When AlGa4P2As3 (R3m) (-0.5% biaxial strain in the (0001) plane) is calculated with PET-OMAD-S (machine-learned potential), the E_strained − E_unstrained is 0.547 meV/atom and the mean in-plane stress (negative in compression) is -0.813 GPa.

We ran PBE on perovskite barium stannate (+1.5% biaxial strain in the (111) plane) and found that its E_strained − E_unstrained is 5.225 meV/atom and its mean in-plane stress (negative in compression) is 4.006 GPa.

When PdPt3GeSi3 (Pm) (-3% biaxial strain in the (010) plane) is calculated with PET-OMAD-S (machine-learned potential), the E_strained − E_unstrained is 15.47 meV/atom and the mean in-plane stress (negative in compression) is -5.441 GPa.

We ran CHGNet 0.3.0+D3(BJ) (machine-learned potential) on La4Ti3O12 (R-3) (-2.25% biaxial strain in the (0001) plane, other dimensions held) and found that its E_strained − E_unstrained is 15.02 meV/atom and its mean in-plane stress (negative in compression) is -9.348 GPa.

When InSc2BiN4 (P4/mmm) (+1% biaxial strain in the (001) plane) is calculated with PET-OMat-S (machine-learned potential), the E_strained − E_unstrained is 2.516 meV/atom and the mean in-plane stress (negative in compression) is 2.951 GPa.

When CdMgNF (P3m1) (+1.5% biaxial strain in the (0001) plane) is calculated with PET-OMat-S (machine-learned potential), the E_strained − E_unstrained is 2.564 meV/atom and the mean in-plane stress (negative in compression) is 1.654 GPa.

When Co3Zn2O8 (P63mc) (+1% biaxial strain in the (0001) plane, other dimensions held) is calculated with SevenNet-0+D3(BJ) (machine-learned potential), the E_strained − E_unstrained is 1.457 meV/atom and the mean in-plane stress (negative in compression) is 2.251 GPa.

When SnTi2Sr2BaO9 (P3m1) (+2% biaxial strain in the (11-20) plane) is calculated with PET-OMat-S (machine-learned potential), the E_strained − E_unstrained is 7.796 meV/atom and the mean in-plane stress (negative in compression) is 4.456 GPa.

When zinc-blende boron phosphide (F-43m) (-1.5% uniaxial strain along [111], other dimensions held) is calculated with GFN1-xTB (tight binding), the E_strained − E_unstrained is 3.213 meV/atom and the axial stress under uniaxial loading (tensile positive) is -5.832 GPa.

We ran r²SCAN on wurtzite aluminum phosphide (P6_3mc) (+2% uniaxial strain along [1-100]) and found that its E_strained − E_unstrained is 3.483 meV/atom and its axial stress under uniaxial loading (tensile positive) is 2.726 GPa.

We ran SevenNet-0 (machine-learned potential) on InGa3O6 (Cm) (+2.25% uniaxial strain along [010], other dimensions held) and found that its E_strained − E_unstrained is 4.780 meV/atom and its axial stress under uniaxial loading (tensile positive) is 5.627 GPa.

When Nb3TaTi2N6 (Cm) (+2.4% biaxial strain in the (100) plane, other dimensions held) is calculated with PBE (remark: doubtful), the E_strained − E_unstrained is 25.33 meV/atom.